Computed values

Within HSE06 on r²SCAN geometries, an In atom (neighbours O at 2.10, 2.11, 2.17 and 2.24 Å; nearest metal Ga at 2.99 Å; 1.77 Å from the defect) with the most spin in its sphere at an O vacancy (charge +1; the missing O was bonded to 3 In and 1 Ga; nearest metals In at 1.8 Å, Ga at 2.0 Å, In at 2.5 Å, In at 2.6 Å and Zn at 3.2 Å) in InGaZnO<sub>4</sub> in a low-density amorphous state at 5.53 g/cm³ (remark: not checked against measurements; a learned potential made the glass; this method's Ga and In couplings were 30 to 70% too small in two measured radicals; the isotropic part lacks core polarization; this form is never the stable one in HSE06) is found to have a ¹¹⁵In Fermi contact hyperfine coupling of 2000 MHz, a smallest-magnitude eigenvalue of the In-115 hyperfine matrix of 1921 MHz, a principal value of A(¹¹⁵In) with the second-largest magnitude of 1922 MHz and a principal hyperfine parameter A<sub>ii</sub> of ¹¹⁵In (largest in magnitude) of 2156 MHz.